Relaxed structures from a DFT study of these cases:
- a 2-atom Re cluster on Ti(0001)
- a single Re adatom on Ti(0001)
- a 3-atom Re cluster on Ti(0001)
- a 4-atom Re cluster on Ti(0001)
- a 5-atom Re cluster on Ti(0001)
- a 6-atom Re cluster on Ti(0001)

They can include metastable forms and reference structures, such as a clean host or a free molecule. Learned potentials proposed many of the starting structures, and made any amorphous part.

A slab (Re4Ti64, net moment 12.3 μB), relaxed in PBEsol with the first 32 atoms held:
68
Lattice="11.6044 0 0 5.8022 10.0497 0 0 0 25.1666" pbc="T T F"
Ti 0 0 1.982
Ti 2.901 0 1.982
Ti 5.802 0 1.982
Ti 8.703 0 1.982
Ti 1.45 2.512 1.982
Ti 4.352 2.512 1.982
Ti 7.253 2.512 1.982
Ti 10.154 2.512 1.982
Ti 2.901 5.025 1.982
Ti 5.802 5.025 1.982
Ti 8.703 5.025 1.982
Ti 11.604 5.025 1.982
Ti 4.352 7.537 1.982
Ti 7.253 7.537 1.982
Ti 10.154 7.537 1.982
Ti 13.055 7.537 1.982
Ti 2.901 1.675 4.273
Ti 5.802 1.675 4.273
Ti 8.703 1.675 4.273
Ti 11.604 1.675 4.273
Ti 4.352 4.187 4.273
Ti 7.253 4.187 4.273
Ti 10.154 4.187 4.273
Ti 13.055 4.187 4.273
Ti 5.802 6.7 4.273
Ti 8.703 6.7 4.273
Ti 11.604 6.7 4.273
Ti 14.506 6.7 4.273
Ti 7.253 9.212 4.273
Ti 10.154 9.212 4.273
Ti 13.055 9.212 4.273
Ti 15.956 9.212 4.273
Ti 8.774 0.152 6.478
Ti 15.79 7.522 6.478
Ti 5.901 9.913 6.478
Ti 5.66 0.075 6.597
Ti 1.586 2.598 6.597
Ti 9.986 2.588 6.631
Ti 5.809 4.865 6.597
Ti 13.075 7.353 6.632
Ti 7.403 7.645 6.632
Ti 4.353 2.514 6.678
Ti 2.814 0.035 6.771
Ti 7.268 2.417 6.77
Ti 11.548 4.934 6.757
Ti 2.977 5.084 6.769
Ti 8.656 5.121 6.757
Ti 10.262 7.532 6.756
Ti 11.577 1.709 8.458
Ti 5.846 6.707 8.459
Ti 13.039 9.171 8.458
Ti 15.957 9.212 8.583
Ti 5.795 1.639 8.893
Ti 2.876 1.701 8.892
Ti 10.072 4.088 8.93
Ti 4.387 4.199 8.893
Ti 7.264 4.168 8.88
Ti 13.069 4.205 8.879
Ti 11.732 6.679 8.93
Ti 8.659 6.822 8.93
Ti 10.134 9.213 8.88
Ti 8.775 1.498 9.218
Ti 14.625 6.85 9.218
Ti 7.064 9.24 9.217
Re 10.955 0.621 10.515
Re 5.214 7.79 10.515
Re 14.293 9.177 10.515
Re 15.955 9.212 12.197

A slab (Re4Ti64, net moment 11.8 μB), relaxed in r2SCAN+rVV10 with the first 32 atoms held:
68
Lattice="11.712 0 0 5.856 10.1429 0 0 0 25.4" pbc="T T F"
Ti 0 0 2
Ti 2.928 0 2
Ti 5.856 0 2
Ti 8.784 0 2
Ti 1.464 2.535 2
Ti 4.392 2.535 2
Ti 7.32 2.535 2
Ti 10.248 2.535 2
Ti 2.928 5.072 2
Ti 5.856 5.072 2
Ti 8.784 5.072 2
Ti 11.712 5.072 2
Ti 4.392 7.607 2
Ti 7.32 7.607 2
Ti 10.248 7.607 2
Ti 13.176 7.607 2
Ti 2.928 1.691 4.313
Ti 5.856 1.691 4.313
Ti 8.784 1.691 4.313
Ti 11.712 1.691 4.313
Ti 4.392 4.226 4.313
Ti 7.32 4.226 4.313
Ti 10.248 4.226 4.313
Ti 13.176 4.226 4.313
Ti 5.856 6.762 4.313
Ti 8.784 6.762 4.313
Ti 11.712 6.762 4.313
Ti 14.64 6.762 4.313
Ti 7.32 9.297 4.313
Ti 10.248 9.297 4.313
Ti 13.176 9.297 4.313
Ti 16.104 9.297 4.313
Ti 7.301 2.486 6.568
Ti 5.789 5.11 6.585
Ti 8.817 5.112 6.568
Ti 4.356 2.533 6.705
Ti 7.304 7.64 6.705
Ti 8.793 0.03 6.815
Ti 11.716 0.039 6.825
Ti 13.144 2.513 6.825
Ti 10.161 2.586 6.762
Ti 11.69 5.049 6.815
Ti 2.932 5.051 6.799
Ti 4.412 7.614 6.799
Ti 10.339 7.634 6.754
Ti 13.266 7.555 6.831
Ti 8.844 10.108 6.825
Ti 11.734 10.051 6.754
Ti 5.882 1.621 8.798
Ti 7.409 4.175 8.781
Ti 8.857 6.773 8.798
Ti 2.954 1.668 9.009
Ti 4.558 4.149 8.986
Ti 13.228 4.208 9.015
Ti 6.006 6.657 8.986
Ti 11.796 6.756 9.013
Ti 13.223 9.228 9.012
Ti 7.353 9.286 9.009
Ti 16.146 9.262 9.015
Ti 8.722 1.722 9.066
Ti 11.58 1.767 9.074
Ti 10.19 4.265 9.066
Ti 14.811 6.664 9.093
Ti 10.271 9.285 9.083
Re 6.619 2.969 10.719
Re 8.058 5.462 10.718
Re 9.11 3.193 10.942
Re 5.568 5.238 10.897

A slab (Re4Ti64, net moment 11.3 μB), relaxed in RPBE with the first 32 atoms held:
68
Lattice="11.8676 0 0 5.9338 10.2777 0 0 0 25.7376" pbc="T T F"
Ti 0 0 2.027
Ti 2.967 0 2.027
Ti 5.934 0 2.027
Ti 8.9 0 2.027
Ti 1.483 2.569 2.027
Ti 4.451 2.569 2.027
Ti 7.418 2.569 2.027
Ti 10.384 2.569 2.027
Ti 2.967 5.139 2.027
Ti 5.934 5.139 2.027
Ti 8.9 5.139 2.027
Ti 11.867 5.139 2.027
Ti 4.451 7.708 2.027
Ti 7.418 7.708 2.027
Ti 10.384 7.708 2.027
Ti 13.351 7.708 2.027
Ti 2.967 1.713 4.37
Ti 5.934 1.713 4.37
Ti 8.9 1.713 4.37
Ti 11.867 1.713 4.37
Ti 4.451 4.282 4.37
Ti 7.418 4.282 4.37
Ti 10.384 4.282 4.37
Ti 13.351 4.282 4.37
Ti 5.934 6.852 4.37
Ti 8.9 6.852 4.37
Ti 11.867 6.852 4.37
Ti 14.835 6.852 4.37
Ti 7.418 9.421 4.37
Ti 10.384 9.421 4.37
Ti 13.351 9.421 4.37
Ti 16.318 9.421 4.37
Ti 7.385 2.524 6.625
Ti 5.875 5.173 6.639
Ti 8.924 5.19 6.625
Ti 4.4 2.566 6.757
Ti 10.289 2.624 6.814
Ti 2.971 5.127 6.841
Ti 4.463 7.71 6.842
Ti 10.481 7.734 6.803
Ti 7.395 7.754 6.757
Ti 11.894 10.181 6.803
Ti 8.903 0.026 6.879
Ti 11.87 0.041 6.899
Ti 13.317 2.546 6.899
Ti 11.846 5.123 6.879
Ti 13.441 7.656 6.869
Ti 8.963 10.242 6.88
Ti 5.946 1.639 8.89
Ti 7.516 4.226 8.876
Ti 8.971 6.878 8.89
Ti 2.991 1.685 9.075
Ti 11.726 1.795 9.129
Ti 4.628 4.204 9.069
Ti 13.409 4.271 9.078
Ti 6.091 6.737 9.069
Ti 14.997 6.758 9.132
Ti 11.963 6.861 9.079
Ti 13.391 9.334 9.079
Ti 7.453 9.415 9.075
Ti 10.412 9.405 9.135
Ti 16.357 9.377 9.078
Ti 8.845 1.746 9.161
Ti 10.327 4.314 9.161
Re 6.715 3.028 10.831
Re 8.153 5.518 10.831
Re 5.633 5.313 11.011
Re 9.246 3.227 11.062

A slab (Re4Ti64, net moment 10.1 μB), relaxed in r2SCAN+rVV10 with the first 32 atoms held:
68
Lattice="11.712 0 0 5.856 10.1429 0 0 0 25.4" pbc="T T F"
Ti 0 0 2
Ti 2.928 0 2
Ti 5.856 0 2
Ti 8.784 0 2
Ti 1.464 2.535 2
Ti 4.392 2.535 2
Ti 7.32 2.535 2
Ti 10.248 2.535 2
Ti 2.928 5.072 2
Ti 5.856 5.072 2
Ti 8.784 5.072 2
Ti 11.712 5.072 2
Ti 4.392 7.607 2
Ti 7.32 7.607 2
Ti 10.248 7.607 2
Ti 13.176 7.607 2
Ti 2.928 1.691 4.313
Ti 5.856 1.691 4.313
Ti 8.784 1.691 4.313
Ti 11.712 1.691 4.313
Ti 4.392 4.226 4.313
Ti 7.32 4.226 4.313
Ti 10.248 4.226 4.313
Ti 13.176 4.226 4.313
Ti 5.856 6.762 4.313
Ti 8.784 6.762 4.313
Ti 11.712 6.762 4.313
Ti 14.64 6.762 4.313
Ti 7.32 9.297 4.313
Ti 10.248 9.297 4.313
Ti 13.176 9.297 4.313
Ti 16.104 9.297 4.313
Ti 8.85 0.147 6.583
Ti 15.943 7.59 6.583
Ti 5.951 10.011 6.583
Ti 5.73 0.047 6.705
Ti 1.568 2.621 6.705
Ti 10.121 2.577 6.715
Ti 5.878 4.938 6.705
Ti 13.204 7.476 6.715
Ti 7.42 7.696 6.715
Ti 4.392 2.536 6.847
Ti 11.678 5.015 6.827
Ti 8.753 5.129 6.827
Ti 10.313 7.606 6.827
Ti 2.848 0.007 6.875
Ti 7.353 2.463 6.875
Ti 2.975 5.137 6.875
Ti 11.687 1.661 8.593
Ti 5.843 6.798 8.593
Ti 13.213 9.291 8.593
Ti 16.104 9.298 8.723
Ti 10.218 4.139 9.042
Ti 7.344 4.211 9.032
Ti 13.177 4.254 9.032
Ti 8.724 6.831 9.042
Ti 11.802 6.779 9.042
Ti 10.223 9.285 9.032
Ti 5.894 1.64 9.052
Ti 2.865 1.683 9.052
Ti 4.417 4.284 9.052
Ti 8.863 1.516 9.341
Ti 14.752 6.917 9.341
Ti 7.129 9.317 9.341
Re 11.066 0.604 10.669
Re 5.238 7.865 10.669
Re 14.44 9.281 10.669
Re 16.104 9.298 12.346

A slab (Re4Ti64, net moment 10.3 μB), relaxed in RPBE with the first 32 atoms held:
68
Lattice="11.8676 0 0 5.9338 10.2777 0 0 0 25.7376" pbc="T T F"
Ti 0 0 2.027
Ti 2.967 0 2.027
Ti 5.934 0 2.027
Ti 8.9 0 2.027
Ti 1.483 2.569 2.027
Ti 4.451 2.569 2.027
Ti 7.418 2.569 2.027
Ti 10.384 2.569 2.027
Ti 2.967 5.139 2.027
Ti 5.934 5.139 2.027
Ti 8.9 5.139 2.027
Ti 11.867 5.139 2.027
Ti 4.451 7.708 2.027
Ti 7.418 7.708 2.027
Ti 10.384 7.708 2.027
Ti 13.351 7.708 2.027
Ti 2.967 1.713 4.37
Ti 5.934 1.713 4.37
Ti 8.9 1.713 4.37
Ti 11.867 1.713 4.37
Ti 4.451 4.282 4.37
Ti 7.418 4.282 4.37
Ti 10.384 4.282 4.37
Ti 13.351 4.282 4.37
Ti 5.934 6.852 4.37
Ti 8.9 6.852 4.37
Ti 11.867 6.852 4.37
Ti 14.835 6.852 4.37
Ti 7.418 9.421 4.37
Ti 10.384 9.421 4.37
Ti 13.351 9.421 4.37
Ti 16.318 9.421 4.37
Ti 8.98 0.146 6.644
Ti 16.152 7.704 6.645
Ti 6.021 10.136 6.644
Ti 5.797 0.063 6.767
Ti 10.235 2.634 6.786
Ti 1.606 2.656 6.767
Ti 5.948 4.989 6.767
Ti 13.37 7.547 6.786
Ti 7.548 7.805 6.786
Ti 2.874 0.032 6.924
Ti 7.435 2.472 6.924
Ti 4.45 2.569 6.887
Ti 11.822 5.075 6.887
Ti 3.042 5.203 6.925
Ti 8.869 5.21 6.887
Ti 10.462 7.7 6.887
Ti 11.848 1.708 8.685
Ti 5.939 6.871 8.686
Ti 13.365 9.407 8.685
Ti 16.318 9.421 8.832
Ti 2.915 1.722 9.11
Ti 5.952 1.663 9.11
Ti 10.342 4.204 9.112
Ti 4.485 4.323 9.11
Ti 7.448 4.252 9.074
Ti 13.362 4.324 9.075
Ti 8.854 6.928 9.112
Ti 11.957 6.854 9.112
Ti 10.342 9.41 9.075
Ti 8.994 1.526 9.433
Ti 14.95 7.026 9.433
Ti 7.208 9.434 9.433
Re 11.211 0.607 10.794
Re 5.304 7.974 10.794
Re 14.638 9.405 10.794
Re 16.318 9.421 12.497

A slab (Re5Ti64, net moment 11.1 μB), relaxed in PBEsol with the first 32 atoms held:
69
Lattice="11.6044 0 0 5.8022 10.0497 0 0 0 25.1666" pbc="T T F"
Ti 0 0 1.982
Ti 2.901 0 1.982
Ti 5.802 0 1.982
Ti 8.703 0 1.982
Ti 1.45 2.512 1.982
Ti 4.352 2.512 1.982
Ti 7.253 2.512 1.982
Ti 10.154 2.512 1.982
Ti 2.901 5.025 1.982
Ti 5.802 5.025 1.982
Ti 8.703 5.025 1.982
Ti 11.604 5.025 1.982
Ti 4.352 7.537 1.982
Ti 7.253 7.537 1.982
Ti 10.154 7.537 1.982
Ti 13.055 7.537 1.982
Ti 2.901 1.675 4.273
Ti 5.802 1.675 4.273
Ti 8.703 1.675 4.273
Ti 11.604 1.675 4.273
Ti 4.352 4.187 4.273
Ti 7.253 4.187 4.273
Ti 10.154 4.187 4.273
Ti 13.055 4.187 4.273
Ti 5.802 6.7 4.273
Ti 8.703 6.7 4.273
Ti 11.604 6.7 4.273
Ti 14.506 6.7 4.273
Ti 7.253 9.212 4.273
Ti 10.154 9.212 4.273
Ti 13.055 9.212 4.273
Ti 15.956 9.212 4.273
Ti 11.563 4.957 6.491
Ti 7.195 7.523 6.516
Ti 10.1 7.546 6.481
Ti 13.077 7.508 6.465
Ti 3.01 0.067 6.631
Ti 8.683 4.936 6.602
Ti 2.966 4.977 6.574
Ti 11.458 0.151 6.67
Ti 1.477 2.443 6.697
Ti 7.222 2.452 6.714
Ti 10.168 2.548 6.664
Ti 4.488 7.666 6.664
Ti 11.602 9.95 6.657
Ti 14.475 9.981 6.698
Ti 4.392 2.555 6.785
Ti 5.781 5.159 6.804
Ti 14.604 6.771 8.626
Ti 7.206 9.308 8.617
Ti 8.559 6.688 8.678
Ti 11.595 6.807 8.682
Ti 8.758 1.697 8.827
Ti 13.077 4.372 8.806
Ti 5.809 1.53 8.92
Ti 2.883 1.691 8.932
Ti 7.191 4.117 8.865
Ti 4.32 4.288 8.938
Ti 10.18 4.339 8.891
Ti 11.606 1.884 8.962
Ti 10.055 9.127 9.033
Ti 13.037 9.138 8.957
Ti 15.969 9.311 8.979
Ti 5.899 6.877 9.051
Re 8.178 8.187 10.491
Re 13.09 6.697 10.569
Re 10.21 6.697 10.686
Re 11.697 4.653 10.76
Re 11.625 8.734 10.86

A slab (Re5Ti64, net moment 11.2 μB), relaxed in PBEsol with the first 32 atoms held:
69
Lattice="11.6044 0 0 5.8022 10.0497 0 0 0 25.1666" pbc="T T F"
Ti 0 0 1.982
Ti 2.901 0 1.982
Ti 5.802 0 1.982
Ti 8.703 0 1.982
Ti 1.45 2.512 1.982
Ti 4.352 2.512 1.982
Ti 7.253 2.512 1.982
Ti 10.154 2.512 1.982
Ti 2.901 5.025 1.982
Ti 5.802 5.025 1.982
Ti 8.703 5.025 1.982
Ti 11.604 5.025 1.982
Ti 4.352 7.537 1.982
Ti 7.253 7.537 1.982
Ti 10.154 7.537 1.982
Ti 13.055 7.537 1.982
Ti 2.901 1.675 4.273
Ti 5.802 1.675 4.273
Ti 8.703 1.675 4.273
Ti 11.604 1.675 4.273
Ti 4.352 4.187 4.273
Ti 7.253 4.187 4.273
Ti 10.154 4.187 4.273
Ti 13.055 4.187 4.273
Ti 5.802 6.7 4.273
Ti 8.703 6.7 4.273
Ti 11.604 6.7 4.273
Ti 14.506 6.7 4.273
Ti 7.253 9.212 4.273
Ti 10.154 9.212 4.273
Ti 13.055 9.212 4.273
Ti 15.956 9.212 4.273
Ti 2.927 0.083 6.435
Ti 1.523 2.621 6.544
Ti 10.094 2.579 6.51
Ti 7.288 7.512 6.498
Ti 5.809 9.984 6.517
Ti 4.426 2.488 6.626
Ti 10.11 7.471 6.582
Ti 5.965 0.069 6.691
Ti 7.158 2.551 6.659
Ti 8.675 4.929 6.731
Ti 2.933 5.044 6.748
Ti 5.826 5.014 6.666
Ti 15.925 7.594 6.717
Ti 14.604 9.943 6.681
Ti 11.525 4.975 6.799
Ti 12.939 7.503 6.77
Ti 11.609 1.775 8.567
Ti 8.664 1.631 8.682
Ti 7.501 9.19 8.681
Ti 10.222 9.159 8.69
Ti 2.829 1.744 8.752
Ti 5.826 6.709 8.758
Ti 4.372 4.14 8.884
Ti 13.055 4.274 8.937
Ti 8.638 6.595 8.853
Ti 14.499 6.754 8.89
Ti 13.189 9.196 8.935
Ti 5.676 1.671 9.012
Ti 10.099 3.999 9.027
Ti 7.164 4.122 8.973
Ti 11.433 6.694 8.972
Ti 16.185 9.351 9.236
Re 10.249 1.49 10.486
Re 3.476 0.543 10.636
Re 6.695 8.132 10.625
Re 9.187 8.102 10.632
Re 0.975 0.563 10.686

A slab (Re5Ti64, net moment 10.9 μB), relaxed in PBEsol with the first 32 atoms held:
69
Lattice="11.6044 0 0 5.8022 10.0497 0 0 0 25.1666" pbc="T T F"
Ti 0 0 1.982
Ti 2.901 0 1.982
Ti 5.802 0 1.982
Ti 8.703 0 1.982
Ti 1.45 2.512 1.982
Ti 4.352 2.512 1.982
Ti 7.253 2.512 1.982
Ti 10.154 2.512 1.982
Ti 2.901 5.025 1.982
Ti 5.802 5.025 1.982
Ti 8.703 5.025 1.982
Ti 11.604 5.025 1.982
Ti 4.352 7.537 1.982
Ti 7.253 7.537 1.982
Ti 10.154 7.537 1.982
Ti 13.055 7.537 1.982
Ti 2.901 1.675 4.273
Ti 5.802 1.675 4.273
Ti 8.703 1.675 4.273
Ti 11.604 1.675 4.273
Ti 4.352 4.187 4.273
Ti 7.253 4.187 4.273
Ti 10.154 4.187 4.273
Ti 13.055 4.187 4.273
Ti 5.802 6.7 4.273
Ti 8.703 6.7 4.273
Ti 11.604 6.7 4.273
Ti 14.506 6.7 4.273
Ti 7.253 9.212 4.273
Ti 10.154 9.212 4.273
Ti 13.055 9.212 4.273
Ti 15.956 9.212 4.273
Ti 5.627 0.005 6.472
Ti 7.339 2.339 6.467
Ti 4.45 2.672 6.514
Ti 8.844 5.114 6.527
Ti 8.873 0.11 6.615
Ti 12.953 2.566 6.612
Ti 5.684 5.102 6.551
Ti 13.058 7.323 6.585
Ti 11.563 4.997 6.732
Ti 7.216 7.523 6.652
Ti 15.841 7.638 6.727
Ti 8.715 9.895 6.661
Ti 10.051 2.61 6.805
Ti 2.977 4.945 6.82
Ti 10.264 7.607 6.758
Ti 5.889 10.015 6.769
Ti 7.296 4.164 8.426
Ti 13.1 9.16 8.414
Ti 2.933 1.671 8.516
Ti 5.828 1.618 8.624
Ti 5.736 6.661 8.804
Ti 8.659 6.689 8.812
Ti 11.594 1.691 8.862
Ti 13.08 4.151 8.896
Ti 11.666 6.705 8.93
Ti 14.473 6.693 8.935
Ti 10.014 4.277 8.984
Ti 7.356 9.176 8.973
Ti 15.902 9.31 8.957
Ti 8.572 1.571 9.201
Ti 10.258 9.332 9.236
Ti 4.6 4.046 9.386
Re 7.155 5.431 10.416
Re 6.69 0.108 10.512
Re 4.206 1.586 10.566
Re 6.671 2.969 10.621
Re 5.848 1.454 12.27

A slab (Re5Ti64, net moment 13.6 μB), relaxed in r2SCAN+rVV10 with the first 32 atoms held:
69
Lattice="11.712 0 0 5.856 10.1429 0 0 0 25.4" pbc="T T F"
Ti 0 0 2
Ti 2.928 0 2
Ti 5.856 0 2
Ti 8.784 0 2
Ti 1.464 2.535 2
Ti 4.392 2.535 2
Ti 7.32 2.535 2
Ti 10.248 2.535 2
Ti 2.928 5.072 2
Ti 5.856 5.072 2
Ti 8.784 5.072 2
Ti 11.712 5.072 2
Ti 4.392 7.607 2
Ti 7.32 7.607 2
Ti 10.248 7.607 2
Ti 13.176 7.607 2
Ti 2.928 1.691 4.313
Ti 5.856 1.691 4.313
Ti 8.784 1.691 4.313
Ti 11.712 1.691 4.313
Ti 4.392 4.226 4.313
Ti 7.32 4.226 4.313
Ti 10.248 4.226 4.313
Ti 13.176 4.226 4.313
Ti 5.856 6.762 4.313
Ti 8.784 6.762 4.313
Ti 11.712 6.762 4.313
Ti 14.64 6.762 4.313
Ti 7.32 9.297 4.313
Ti 10.248 9.297 4.313
Ti 13.176 9.297 4.313
Ti 16.104 9.297 4.313
Ti 11.688 5.014 6.597
Ti 7.26 7.601 6.605
Ti 10.204 7.635 6.582
Ti 13.197 7.602 6.559
Ti 3.03 0.043 6.728
Ti 2.963 5.036 6.676
Ti 8.779 5.004 6.694
Ti 11.608 0.131 6.784
Ti 1.482 2.491 6.814
Ti 7.285 2.507 6.81
Ti 10.254 2.566 6.799
Ti 4.513 7.717 6.785
Ti 11.704 10.053 6.764
Ti 14.605 10.093 6.818
Ti 4.426 2.571 6.866
Ti 5.838 5.194 6.873
Ti 14.698 6.824 8.745
Ti 7.302 9.368 8.745
Ti 8.674 6.764 8.779
Ti 11.703 6.848 8.8
Ti 13.185 4.384 8.943
Ti 8.794 1.712 8.982
Ti 7.269 4.208 9.006
Ti 10.274 4.367 9.015
Ti 5.857 1.541 9.078
Ti 2.918 1.698 9.074
Ti 11.716 1.867 9.109
Ti 4.38 4.327 9.052
Ti 13.152 9.199 9.085
Ti 16.129 9.38 9.098
Ti 5.961 6.92 9.191
Ti 10.16 9.196 9.175
Re 8.241 8.222 10.616
Re 13.207 6.746 10.701
Re 10.301 6.751 10.809
Re 11.795 4.711 10.894
Re 11.728 8.768 11.003

A slab (Re5Ti64, net moment 13.5 μB), relaxed in RPBE with the first 32 atoms held:
69
Lattice="11.8676 0 0 5.9338 10.2777 0 0 0 25.7376" pbc="T T F"
Ti 0 0 2.027
Ti 2.967 0 2.027
Ti 5.934 0 2.027
Ti 8.9 0 2.027
Ti 1.483 2.569 2.027
Ti 4.451 2.569 2.027
Ti 7.418 2.569 2.027
Ti 10.384 2.569 2.027
Ti 2.967 5.139 2.027
Ti 5.934 5.139 2.027
Ti 8.9 5.139 2.027
Ti 11.867 5.139 2.027
Ti 4.451 7.708 2.027
Ti 7.418 7.708 2.027
Ti 10.384 7.708 2.027
Ti 13.351 7.708 2.027
Ti 2.967 1.713 4.37
Ti 5.934 1.713 4.37
Ti 8.9 1.713 4.37
Ti 11.867 1.713 4.37
Ti 4.451 4.282 4.37
Ti 7.418 4.282 4.37
Ti 10.384 4.282 4.37
Ti 13.351 4.282 4.37
Ti 5.934 6.852 4.37
Ti 8.9 6.852 4.37
Ti 11.867 6.852 4.37
Ti 14.835 6.852 4.37
Ti 7.418 9.421 4.37
Ti 10.384 9.421 4.37
Ti 13.351 9.421 4.37
Ti 16.318 9.421 4.37
Ti 10.342 7.727 6.64
Ti 13.378 7.694 6.627
Ti 3.014 5.101 6.738
Ti 11.832 5.083 6.657
Ti 7.362 7.702 6.675
Ti 3.073 0.056 6.804
Ti 11.748 0.135 6.83
Ti 10.398 2.604 6.836
Ti 8.892 5.059 6.763
Ti 4.575 7.822 6.834
Ti 11.863 10.182 6.829
Ti 1.502 2.521 6.861
Ti 7.388 2.524 6.864
Ti 4.487 2.612 6.926
Ti 5.919 5.253 6.936
Ti 14.804 10.218 6.869
Ti 14.91 6.908 8.846
Ti 7.391 9.488 8.848
Ti 8.782 6.841 8.892
Ti 11.861 6.947 8.903
Ti 8.928 1.736 9.038
Ti 13.359 4.46 9.037
Ti 5.938 1.58 9.115
Ti 2.959 1.734 9.118
Ti 7.356 4.225 9.067
Ti 4.42 4.382 9.121
Ti 10.426 4.428 9.112
Ti 11.87 1.888 9.152
Ti 6.047 7.002 9.219
Ti 13.32 9.333 9.187
Ti 16.346 9.509 9.157
Ti 10.289 9.316 9.289
Re 8.368 8.307 10.749
Re 13.356 6.835 10.825
Re 10.463 6.841 10.931
Re 11.957 4.762 11.029
Re 11.892 8.9 11.136

A slab (Re5Ti64, net moment 12.8 μB), relaxed in r2SCAN+rVV10 with the first 32 atoms held:
69
Lattice="11.712 0 0 5.856 10.1429 0 0 0 25.4" pbc="T T F"
Ti 0 0 2
Ti 2.928 0 2
Ti 5.856 0 2
Ti 8.784 0 2
Ti 1.464 2.535 2
Ti 4.392 2.535 2
Ti 7.32 2.535 2
Ti 10.248 2.535 2
Ti 2.928 5.072 2
Ti 5.856 5.072 2
Ti 8.784 5.072 2
Ti 11.712 5.072 2
Ti 4.392 7.607 2
Ti 7.32 7.607 2
Ti 10.248 7.607 2
Ti 13.176 7.607 2
Ti 2.928 1.691 4.313
Ti 5.856 1.691 4.313
Ti 8.784 1.691 4.313
Ti 11.712 1.691 4.313
Ti 4.392 4.226 4.313
Ti 7.32 4.226 4.313
Ti 10.248 4.226 4.313
Ti 13.176 4.226 4.313
Ti 5.856 6.762 4.313
Ti 8.784 6.762 4.313
Ti 11.712 6.762 4.313
Ti 14.64 6.762 4.313
Ti 7.32 9.297 4.313
Ti 10.248 9.297 4.313
Ti 13.176 9.297 4.313
Ti 16.104 9.297 4.313
Ti 5.685 0.005 6.562
Ti 7.381 2.363 6.553
Ti 4.481 2.685 6.606
Ti 5.724 5.152 6.643
Ti 8.908 5.166 6.606
Ti 8.899 0.089 6.704
Ti 13.073 2.55 6.707
Ti 13.199 7.415 6.693
Ti 8.809 10.014 6.74
Ti 7.281 7.588 6.759
Ti 10.352 7.679 6.847
Ti 16.037 7.667 6.814
Ti 5.893 10.135 6.846
Ti 10.136 2.613 6.925
Ti 2.972 4.98 6.895
Ti 11.673 5.025 6.92
Ti 7.331 4.214 8.508
Ti 13.162 9.253 8.536
Ti 2.994 1.689 8.638
Ti 5.87 1.612 8.765
Ti 8.78 6.782 8.915
Ti 11.687 1.709 9.03
Ti 5.845 6.722 8.988
Ti 13.244 4.13 9.062
Ti 14.658 6.719 9.066
Ti 11.753 6.794 9.096
Ti 7.409 9.319 9.066
Ti 16.037 9.318 9.06
Ti 9.984 4.29 9.226
Ti 8.653 1.552 9.308
Ti 4.633 4.069 9.412
Ti 10.355 9.398 9.351
Re 7.488 5.411 10.531
Re 6.761 0.101 10.65
Re 4.288 1.614 10.694
Re 6.832 2.973 10.703
Re 5.966 1.522 12.373

A slab (Re5Ti64, net moment 14.3 μB), relaxed in RPBE with the first 32 atoms held:
69
Lattice="11.8676 0 0 5.9338 10.2777 0 0 0 25.7376" pbc="T T F"
Ti 0 0 2.027
Ti 2.967 0 2.027
Ti 5.934 0 2.027
Ti 8.9 0 2.027
Ti 1.483 2.569 2.027
Ti 4.451 2.569 2.027
Ti 7.418 2.569 2.027
Ti 10.384 2.569 2.027
Ti 2.967 5.139 2.027
Ti 5.934 5.139 2.027
Ti 8.9 5.139 2.027
Ti 11.867 5.139 2.027
Ti 4.451 7.708 2.027
Ti 7.418 7.708 2.027
Ti 10.384 7.708 2.027
Ti 13.351 7.708 2.027
Ti 2.967 1.713 4.37
Ti 5.934 1.713 4.37
Ti 8.9 1.713 4.37
Ti 11.867 1.713 4.37
Ti 4.451 4.282 4.37
Ti 7.418 4.282 4.37
Ti 10.384 4.282 4.37
Ti 13.351 4.282 4.37
Ti 5.934 6.852 4.37
Ti 8.9 6.852 4.37
Ti 11.867 6.852 4.37
Ti 14.835 6.852 4.37
Ti 7.418 9.421 4.37
Ti 10.384 9.421 4.37
Ti 13.351 9.421 4.37
Ti 16.318 9.421 4.37
Ti 5.761 0.011 6.637
Ti 7.484 2.4 6.626
Ti 4.546 2.714 6.665
Ti 5.818 5.207 6.708
Ti 9.037 5.222 6.689
Ti 9.049 0.103 6.781
Ti 13.245 2.622 6.776
Ti 13.353 7.52 6.751
Ti 7.381 7.69 6.817
Ti 8.909 10.133 6.812
Ti 11.841 5.115 6.908
Ti 10.475 7.781 6.926
Ti 16.22 7.795 6.88
Ti 6.002 10.246 6.911
Ti 10.274 2.653 6.97
Ti 3.03 5.056 6.962
Ti 13.361 9.387 8.648
Ti 3.001 1.715 8.725
Ti 7.46 4.268 8.658
Ti 5.941 1.666 8.868
Ti 5.876 6.801 9.022
Ti 8.847 6.833 9.031
Ti 11.846 1.712 9.068
Ti 13.387 4.235 9.108
Ti 14.805 6.837 9.116
Ti 11.922 6.871 9.133
Ti 7.502 9.399 9.15
Ti 16.262 9.508 9.143
Ti 10.252 4.379 9.177
Ti 8.731 1.612 9.418
Ti 10.482 9.567 9.447
Ti 4.7 4.133 9.595
Re 7.312 5.538 10.68
Re 6.812 0.148 10.789
Re 4.297 1.64 10.828
Re 6.792 3.053 10.882
Re 5.957 1.529 12.556
